{"formula": "HfWCN", "sg": "P3m1", "case": "neutral point defect V_N, 36 atoms/cell", "xc": "r2SCAN", "mean outward NN displacement Δr around the defect [Å]": 0.028, "largest displacement magnitude among host-lattice atoms [Å]": 0.035}
{"formula": "MgIn2HfO6", "sg": "P-3m1", "case": "(11-20) surface, 7.0 Å film", "xc": "HSE06@PBE", "calculated Eg^dir [eV]": 3.371}
{"formula": "MnSbS2Br(010) surface", "sg": "C2/m", "case": "7.6-Å-thick slab", "xc": "PBE", "calculated bandgap [eV]": 0.8}
{"formula": "Al2NP", "sg": "P3m1", "case": "(11-20) surface, 6.9 Å film", "xc": "LAK", "remark": "doubtful: it includes the strain energy of another functional's geometry", "surface energy per unit area [J m⁻²]": 0.4}